Computed values

With r²SCAN+rVV10, we obtain for the etch step (*O)2SiF2 + HCl(g) + H2O(g) → (*O)SiClF2 + *OH + H2O(g) (HCl breaking the Si-O back bond, with H2O as the proton's relay) on low-quartz SiO2 (0001) surface covered with geminal silanols at 9.7 OH groups per nm² (lateral cell size: 1.44 nm²) (remark: a proton is already shared or passed in the adsorbed state; the saddle covers only a later part of the step) a vibrational zero-point correction to ΔE‡ with respect to the pre-reaction adsorption complex of 0.01 eV.
With HSE06, we obtain for yttrium on the hafnium site next to silicon on the hafnium site (Y_Hf–Si_Hf) in baddeleyite-type HfO2 (charge 0, spin 1/2, about C1 symmetry, nucleus: Si with 5 O at 1.67 to 1.84 Å, part of the defect, 2.95 Å from the atom with the most spin) (remark: a lower, rearranged state exists; the isotropic part lacks core polarization) an A_iso(²⁹Si) of 17.7 MHz and a ²⁹Si anisotropic HFCC A_aniso (A∥ = A_iso + 2A_aniso) of -0.37 MHz.
Calculations on an O atom (bonded to 1 In and 2 Ga; 3.57 Å from the defect) at an O vacancy (charge 0; the missing O was bonded to 1 In and 2 Ga; nearest metals Ga at 1.6 Å, Ga at 2.1 Å, In at 2.2 Å, Ga at 3.0 Å and Ga at 3.3 Å) in amorphous In-Ga-O with In:Ga = 1:5 with r²SCAN (remark: not checked against measurements; a learned potential made the glass; with the core hole its sign may differ) yield an initial-state contribution to the O 1s binding energy shift from the average over O atoms in the defect-free film of -0.38 eV and an initial-state chemical shift of the O 1s XPS binding energy from the same atom's defect-free value of -0.37 eV.
Calculations on ZnS (F-43m) (in shear on (111) along [11-2], other stresses relaxed) with r²SCAN yield a min. Zn-S distance at max. stress (neighbors defined at zero strain) of 2.31 Å and a maximum Zn–S bond length at peak stress (bonds as defined in the unstrained crystal) of 2.48 Å.
With r²SCAN ΔSCF, we obtain for an O atom (neighbours Zn at 1.95 Å (which has 4 O), Zn at 2.12 Å (4 O), In at 2.19 Å (5 O), In at 2.35 Å (6 O); 2.2 Å from the defect) at an O vacancy (charge +2; the missing O was bonded to 1 In and 4 Zn; nearest metals Zn at 2.0 Å, Zn at 2.1 Å, Zn at 2.3 Å, In at 2.4 Å and Zn at 3.0 Å) in amorphous In-Zn-O with In:Zn = 1:3 (remark: not checked against measurements; a learned potential made the glass; includes a lasting rearrangement of the glass; without the cell's charged background, about 0.2 eV higher per unit of positive charge) an E_B(O 1s) − ⟨E_B(O 1s, defect-free film)⟩ of 0.07 eV.
Calculations on Be on Si's site next to Ga on Si's site in 4H-SiC (P63mc) (in its lowest form at each charge) with HSE06 (remark: the spin is unsure; the pair may not be bound; it may have changed its form; not checked against measurements) yield a thermodynamic transition level ε(-1/-2) relative to the valence band maximum under -2% biaxial strain in the (001) plane of 1.041 eV.
Calculations on nickel on the aluminum site (Ni_Al) in corundum (Al2O3) (charge -2, spin 1/2, about C1 symmetry, nucleus: O with 3 Al at 1.78 to 1.86 Å and 1 Ni at 1.98 Å, 1.98 Å from the atom with the most spin) with PBEsol on HSE06 geometries yield a Fermi contact hyperfine coupling a_iso of ¹⁷O of -10.2 MHz, an anisotropic part b of the ¹⁷O hyperfine interaction (A∥ = a_iso + 2b) of -3.46 MHz, a ¹⁷O quadrupolar coupling constant C_Q of 1.84 MHz and a N↑ − N↓ in the atom's Voronoi cell of 0.013 electrons.
With r²SCAN+rVV10, we obtain for a shorted capacitor of monoclinic (P21/c) Hf0.5Zr0.5O2 (001) between RuAl(110) electrodes (8 cation planes thick, ordered alloy, clamped to the polar phase's lattice, twofold axis a along the polar phase's long axis, CsCl-type RuAl strained to fit the film, abrupt single-domain model) (remark: the same calculation in HSE06 missed its lab check) an average electron Schottky barrier of the top and bottom interfaces of 1.28 eV and an average p-type Schottky barrier height of the two interfaces of 3.08 eV.
With ωB97M-V on a saddle from the learned potential OrbMol-v2, we obtain for the gas-phase ligand-exchange reaction VCl4 + Zn(C2H5)2 → V(C2H5)Cl3 + Zn(C2H5)Cl (remark: not checked against measurements; DFT didn't confirm this saddle) an electronic energy of the doublet transition state relative to the separated reactants of -8.6 kJ/mol.
Calculations on the Hf(OH)Cl3 + H2O → Hf(OH)2Cl2 + HCl TS (protolysis, gas phase) (on the singlet potential energy surface) with ωB97X-D3(BJ) yield a r(H–Cl) for the bond being formed of 1.40 Å and a Mayer bond order (MBO) of the H–Cl bond being formed of 0.71.
With PBEsol on HSE06 geometries, we obtain for phosphorus on the silicon site next to phosphorus on the silicon site (P_Si–P_Si) in Si2N2O (Cmc21) (charge -1, spin 1/2, about C1 symmetry, nucleus: O with 2 Si at 1.62 Å, 3.16 Å from the atom with the most spin) (remark: this charge is never the stable one) a Fermi contact hyperfine coupling a_iso of ¹⁷O of -15.9 MHz, an anisotropic part b of the ¹⁷O hyperfine interaction (A∥ = a_iso + 2b) of -3.67 MHz, a ¹⁷O quadrupolar coupling constant C_Q of -5.20 MHz and a N↑ − N↓ in the atom's Voronoi cell of 0.041 electrons.
Calculations on an O atom (bonded to 1 In and 2 Ga at 1.83 to 2.58 Å) in amorphous In-Ga-Zn-O (In:Ga:Zn = 2:3:1) (defect-free, melt-quenched sample 8) with HSE06 on r²SCAN geometries (remark: such values missed their lab check; a learned potential made the glass) yield a ¹⁷O quadrupole coupling constant (C_Q) of 4.90 MHz.
With harmonic transition-state theory on rev-vdW-DF2, we obtain for N2O(ads) → NO(ads) + N(ads) on Ir(111) at a CH2CHCH2 precoverage of 2.9 nm⁻² (periodic surface cell of 1.03 square nanometres) (remark: this method missed its lab check on clean surfaces' barriers; the barrier may be far too high, as the path may not begin at the reactant's lowest pose) a log₁₀ of the forward rate constant k_f (s⁻¹) at 200 °C of 4.9, a log₁₀ of the forward rate constant k_f (s⁻¹) at 300 °C of 6.2, a log₁₀ of the forward rate constant k_f (s⁻¹) at 400 °C of 7.2, a log10 of the reverse rate constant in s⁻¹ at 300 °C, per site at unit coverages of -3.6 and a log10 of the reactive sticking probability at 300 °C, assuming no blocking by the layer of -1.9.
Calculations on the one-electron reduction of [WOF(OH)2(H2O)2] to [WF(OH)3(H2O)2] in water with uptake of one H⁺ with r²SCAN-D4/SMD//B3LYP-D4 with 12 explicit outer waters (remark: the method's mean absolute error on like measurements is 0.30 V) yield a standard redox potential (vs. SHE) of -1.20 V.
Calculations on the reaction CHCHCCHCCH* + O* → CHCCHCCHC* + OH* on the Rh(100) surface with RPBE//rev-vdW-DF2 yield an activation energy relative to the separately adsorbed reactants of 1.15 eV.
Calculations on antimony on the zinc site (Sb_Zn) in zinc blende ZnTe (net magnetization 1 μB (q = +2), 0 μB (q = +1)) with HISS (remark: this method missed its lab check) yield a double donor level (+2/+1) above E_v of 0.28 eV and a double donor level (+2/+1) below E_c of 2.35 eV.
With transition-state theory on rev-vdW-DF2//r²SCAN+rVV10, we obtain for the reaction PH3(g) → PH2* + H* (dissociative adsorption; PH2 goes to the In atom and H to the As atom) at two bonded surface atoms (bare In and bare As) on clean GaAs (110) (1.35 nm² simulation cell) (remark: r2SCAN+rVV10 missed its lab check on barriers) a common logarithm of the barrier-crossing frequency per free site, in s⁻¹, from the gas at 1 Torr and 400 °C of -3.6, a common logarithm of the barrier-crossing frequency per free site, in s⁻¹, from the gas at 1 Torr and 550 °C of -2.4 and a common logarithm of the barrier-crossing frequency per free site, in s⁻¹, from the gas at 1 Torr and 700 °C of -1.6.
Calculations on the gas-phase dissociation Zr(MeCp)Me → Zr(MeCp) + CH3 with CCSD(T)//ωB97X-D3(BJ) (remark: not checked against measurements; a ground state's spin is unsure) yield a bond dissociation energy (BDE) at 0 K of 3.17 eV.
With HSE06 on r²SCAN geometries, we obtain for an In atom (with a share of the trapped electrons; neighbours O at 2.15, 2.22, 2.23 and 2.55 Å; nearest metal In at 3.05 Å; 1.82 Å from the defect) at an O vacancy with one H 4.3 Å away (charge -1; as H on metal; the missing O was bonded to 2 In and 1 Ga; the metals nearest to the vacant site are In at 1.8 Å, In at 2.0 Å, In at 2.2 Å, In at 2.3 Å and In at 3.8 Å) in amorphous In-Ga oxide (In:Ga = 2:1) (remark: such values missed their lab check, which had only other elements; a learned potential made the glass; it may ionize in a larger cell; metals trap two of the electrons, and in HSE06 such forms are almost never as stable as charge +1) a ¹¹⁵In quadrupolar coupling constant C_Q of 335 MHz and a η_Q of 0.66.
With PBE0-D3(BJ)/SMD//B3LYP-D4, we obtain for the rupture of the Si–N linkage of Si(NHSiH3)(OH)2-NHSiH3, a molecular model of silicon nitride, by HF together with H3PO4 in aqueous medium (extra explicit H2O: 3, etchant: 1 mol/L, preassociated, mechanism: associative) (remark: this method missed its lab check; ωB97M-V's Si-N barriers are far below those from measured etch rates) a ΔG‡(25 °C, largest rise from reactants or any earlier minimum) of 37.7 kJ/mol and a log₁₀(k_TST/s⁻¹) per bond (25 °C, [preassociated etchant] = 1 M) of 6.2.
Calculations on a vacant indium site next to nitrogen on the oxygen site (Va_In–N_O) in c-In2O3 (charge 0, spin 1, on the In site with 6 O at a mean 2.19 Å, about C1 symmetry, nucleus: In with 5 O at 2.13 to 2.17 Å and 1 N at 2.50 Å, 2.5 Å from the atom with the most spin) with DD-PBE0 on HSE06 geometries yield an e²Qq/h of ¹¹⁵In of 198 MHz and a N↑ − N↓ in the atom's Voronoi cell of 0.031 electrons.
With r²SCAN+rVV10, we obtain for the InP(110) surface carrying 2.7 adsorbed fluorine atoms per nm², with no adsorbates beforehand (in-plane supercell area: 1.47 nm2) (remark: a rebuilt layer, which a real surface needn't reach; from a provisional projection) an average ICOHP of the F-In bonds for added F coordinated to 1 In of -5.41 eV and a mean ICOBI per F–In bond, added F with 1 In neighbours of 0.62.
With ωB97M-V//r²SCAN+rVV10, we obtain for a neutral Sb atom on As's site in pristine AlAs(001) c(4×4)β (1.28 nm² simulation cell) (remark: r2SCAN+rVV10 missed its lab check) a segregation energy to the first (surface) atomic layer, referenced to the eighth layer (negative if favorable) of -1.11 eV, a segregation energy from the eighth atomic layer to the second atomic layer (a fourfold site next to two anions) (negative if favourable) of -0.51 eV, a segregation energy from the eighth atomic layer to the second atomic layer (a threefold site next to one anion) (negative if favourable) of -0.59 eV, an E_seg(8→4) (negative = favourable) of -0.20 eV and a layer-8-to-layer-6 segregation energy, negative if favored of 0.04 eV.
With ωB97M-V//ωB97X-D3(BJ), we obtain for the gas-phase silylation MoCp2Cl2 + SiH4 → Mo(SiH3)CpCl2 + CpH (remark: not checked against measurements) a ΔH_rxn at 298 K of 104.3 kJ/mol, a reaction free energy ΔG at 100 °C and 1 bar of 83.1 kJ/mol, a reaction free energy ΔG at 200 °C and 1 bar of 77.9 kJ/mol, a reaction free energy ΔG at 300 °C and 1 bar of 72.8 kJ/mol and a reaction free energy ΔG at 400 °C and 1 bar of 67.8 kJ/mol.